First-principles data

* Al5Ga4Sb9(332) slab (space group No. 119): r2SCAN+rVV10 ionization potential 4.9 eV
* LiSi6N4 (space group Cc), (010) surface: r²SCAN ionization potential 5.1 eV
* Mg13S12Te(001) slab (space group No. 12): r²SCAN ionization potential 6.3 eV
* Mg2N2Zn(121) slab (space group No. 72): r²SCAN ionization potential 3.4 eV
* Br12SiZr6(10-11) slab (space group No. 148): r2SCAN+rVV10 ionization potential 3.6 eV
* CuGa2LiO4(010) slab (space group No. 7): r²SCAN ionization potential 4.7 eV
* Ba3KMgN8Ta3(10-2) slab (space group No. 14): r²SCAN ionization potential 2.7 eV
* Ac2MgTe6Zr(10-1) slab (space group No. 14): r2SCAN+rVV10 ionization potential 4.8 eV
* In2ScSe6Tl3(110) slab (space group No. 140): r2SCAN+rVV10 ionization potential 5.0 eV
* CdCs2Te2(010) slab (space group No. 72): r2SCAN+rVV10 ionization potential 3.8 eV
* SrLaAlO4 (space group I4mm), (110) surface: r²SCAN ionization potential 5.6 eV
* Bi2O3(111) slab (space group No. 227): r2SCAN+rVV10 ionization potential 6.0 eV
* Ca3Cl2Nb4O12(100) slab (space group No. 15): r²SCAN ionization potential 8.4 eV
* LiAc2AgO4 (space group P21), (102) surface: r²SCAN ionization potential 4.0 eV
* F6SrTi(100) slab (space group No. 225): r²SCAN ionization potential 9.4 eV
* Ba3GaN3(100) slab (space group No. 14): r2SCAN+rVV10 ionization potential 1.7 eV
* S2Sr3Te(30-1) slab (space group No. 12): r2SCAN+rVV10 ionization potential 4.2 eV
* Cu2O8Ti3(100) slab (space group No. 12): r2SCAN+U+rVV10 ionization potential 7.0 eV
* CuV2O6 (space group Cmmm), (10-1) surface: r²SCAN ionization potential 7.4 eV
* Al4As6MgSi(110) slab (space group No. 122): r²SCAN ionization potential 5.5 eV
* BaSrTiO4 (space group P4/nmm), (001) surface: r²SCAN ionization potential 3.4 eV
* CaCdO2(102) slab (space group No. 62): r²SCAN ionization potential 4.2 eV
* MgNb2O6 (space group P-3), (0001) surface: r²SCAN ionization potential 8.7 eV
* Br9CaCs3Sn2(011) slab (space group No. 62): r2SCAN+rVV10 ionization potential 4.7 eV
* As2Cs2Li2Mn2Ni3O14(001) slab (space group No. 2): r2SCAN+U+rVV10 ionization potential 4.2 eV
* cristobalite O2Si(101) slab (space group No. 92): r²SCAN ionization potential 8.6 eV [observed: O2Si (amorphous): ionisation energy 9.4 eV]
* FI2La(110) slab (space group No. 87): r2SCAN+rVV10 ionization potential 6.4 eV
* Hf4N9RbTa2(001) slab (space group No. 2): r²SCAN ionization potential 3.2 eV
* B3CaN(111) slab (space group No. 127): r²SCAN ionization potential 3.1 eV
* AsHfNaO5(010) slab (space group No. 33): r²SCAN ionization potential 6.5 eV
* CaO6Sr2Te(011) slab (space group No. 14): r²SCAN ionization potential 3.8 eV
* KO12Pb3SnV3(0001) slab (space group No. 147): r²SCAN ionization potential 5.7 eV